Computed values

With r²SCAN, we obtain for the (100) surface of La2ScGe2 [P4/mbm] (14.9 Å film) a γ$_{surf}$ of 1.28 J m-2.
Calculations on the (001) surface of Nb2Sn3 [Cmce] (7.1 Å film) with r²SCAN yield a γ$_{surf}$ of 1.41 J m-2.
With HSE12s, we obtain for a (11$\bar{2}$0)-oriented WTi$_{2}$VC$_{4}$ surface [R3m] (6.0 Å thin film) (remark: doubtful: it includes the strain energy of another functional's geometry) a γ$_{surf}$ of 3.37 J m-2.
With PET-OMat-S (machine-learned potential), we obtain for a (001)-oriented AgAl surface [P2$_{1}$/m] (13.3 Å thin film) a γ$_{surf}$ of 0.86 J m-2.
With LDA, we obtain for a (110)-oriented WAu surface [Pm$\bar{3}$m] (18.1 Å thin film) (remark: doubtful: it includes the strain energy of another functional's geometry) a γ$_{surf}$ of 0.15 J m-2.
Calculations on the (10-10) surface of Ta2AgAl3 [P63/mmc] (4.5 Å film) with HSE (remark: doubtful: it includes the strain energy of another functional's geometry) yield a γ$_{surf}$ of 2.27 J m-2.
Calculations on the tetragonal Ti2Ni2AlBi (110) surface [I-42d] (4.1 Å thick layer) with HISS+SOC (remark: doubtful: it includes the strain energy of another functional's geometry) yield a γ$_{surf}$ of 1.75 J m-2.
With PET-OMAD-S (machine-learned potential), we obtain for a (001)-oriented YAgSnTe$_{3}$ surface [P2$_{1}$/m] (9.4 Å thin film) a γ$_{surf}$ of 0.31 J m-2.
With GGA-PBEsol, we obtain for a (11$\bar{2}$0)-oriented YInSe$_{3}$ surface [R3c] (14.1 Å thin film) a γ$_{surf}$ of 0.52 J m-2.
Calculations on a (100)-oriented SrAuCuSi$_{2}$ surface [I$\bar{4}$m2] (8.5 Å thin film) with PET-OMAD-S (machine-learned potential) yield a γ$_{surf}$ of 1.02 J m-2.
With LDA, we obtain for a (001)-oriented PdAg$_{2}$ surface [I4/mmm] (5.9 Å thin film) a γ$_{surf}$ of 1.34 J m-2.
Calculations on a (110)-oriented FePt$_{4}$Pd surface [P4/mmm] (3.9 Å thin film) with r²SCAN (remark: doubtful) yield a γ$_{surf}$ of 2.12 J m-2.
Calculations on a (100)-oriented NbV$_{6}$Mo$_{2}$ surface [C2/m] (9.1 Å thin film) with PET-MAD-S 1.6 (machine-learned potential) yield a γ$_{surf}$ of 2.97 J m-2.
Calculations on a (101)-oriented scheelite lutetium vanadate surface (9.0 Å thin film) with HSE12s (remark: doubtful: it includes the strain energy of another functional's geometry) yield a γ$_{surf}$ of 1.00 J m-2.
Calculations on a (100)-oriented SrRh$_{2}$Sn$_{2}$ surface [I4/mmm] (8.8 Å thin film) with HISS (remark: doubtful: it includes the strain energy of another functional's geometry) yield a γ$_{surf}$ of 1.18 J m-2.
Calculations on the rhombohedral CoAlF6 (10-10) surface [R-3] (7.2 Å thick layer) with r²SCAN+rVV10 (remark: doubtful: it includes the strain energy of another functional's geometry) yield a γ$_{surf}$ of 0.70 J m-2.
With r²SCAN, we obtain for a (010)-oriented LaCoC$_{2}$ surface [Cc] (13.5 Å thin film) a γ$_{surf}$ of 1.35 J m-2.
With r²SCAN, we obtain for a (110)-oriented YMoN$_{3}$ surface [Pmc2$_{1}$] (12.1 Å thin film) a γ$_{surf}$ of 1.42 J m-2.
Calculations on a (100)-oriented Ti$_{2}$VGe$_{2}$ surface [P4/mbm] (9.8 Å thin film) with r²SCAN+D3(BJ)-ATM (remark: doubtful: it includes the strain energy of another functional's geometry) yield a γ$_{surf}$ of 2.44 J m-2.
Calculations on a (010)-oriented MgPb$_{3}$S$_{3}$Se surface [Cm] (6.1 Å thin film) with MACE-MPA-0 (machine-learned potential) yield a γ$_{surf}$ of 0.39 J m-2.
With r²SCAN+D3(BJ), we obtain for the (001) surface of SnGeO4 [C2/m] (14.8 Å film) a γ$_{surf}$ of 0.76 J m-2.
Calculations on a (001)-oriented Hf$_{2}$V$_{2}$C$_{3}$ surface [C2/m] (5.0 Å thin film) with GGA-PBEsol yield a γ$_{surf}$ of 2.62 J m-2.
With SevenNet-l3i5 (machine-learned potential), we obtain for a (010)-oriented Sc$_{3}$Ta$_{2}$NbC$_{6}$ surface [C2/m] (4.8 Å thin film) a γ$_{surf}$ of 2.85 J m-2.
Calculations on a (110)-oriented V$_{4}$Mo$_{4}$Cr surface [I4/mmm] (19.2 Å thin film) with HSE (remark: doubtful: it includes the strain energy of another functional's geometry) yield a γ$_{surf}$ of 2.88 J m-2.